DFT results

Task: estimate the HSEsol result for calcium peroxide (Immm, no. 71) (under 10 GPa pressure).
Answer: computed smallest direct gap 4.585 eV

Q: What does GGA-PBEsol give for Y₃PtAl₃Si₂ (P6̄2m, no. 189)?
A: The lowest optical phonon at the zone centre (negative if imaginary) is 110.0 cm⁻¹, the resistivity from phonons at 300 K (in the basal plane) is 46.58 μΩ cm, the resistivity from phonons at 300 K (along c) is 61.60 μΩ cm, the electron-phonon coupling constant λ is 0.533 and the electrons' mean free path at 300 K is 5.563 nm.

Q: What does BLYP give for WMn₂Si (Fm3̄m, no. 225)?
A: The density of states within about 0.2 eV of the Fermi level is 0.417 states/eV per atom and the mean Fermi velocity is 2.285 10⁵ m/s.

Q: What does DFT-LDA give for WIr₂ (Cmcm, no. 63)?
A: The volume is 14 Å³ per atom.

Q: What does r²SCAN give for ZnIn2Se4 (P-42m)?
A: The computed smallest direct gap is 1.378 eV.
Experiment gives ZnIn2Se4 (phase not stated) a smallest direct gap of 2.0 eV.

Q: What does PBE0 give for CaGa₂Se₂Te₂ (Cccm, no. 66)?
A: The computed band gap is 2.5 eV.

Task: estimate the r²SCAN result for TiV₂ (I4/mmm, no. 139) (remark: doubtful).
Answer: phonon-limited resistivity at 300 K 55 μΩ cm

Task: estimate the r²SCAN result for Hf₃ZrGe₄Sb₄ (I4mm, no. 107) (remark: without LO-TO splitting).
Answer: highest zone-center phonon 215 cm⁻¹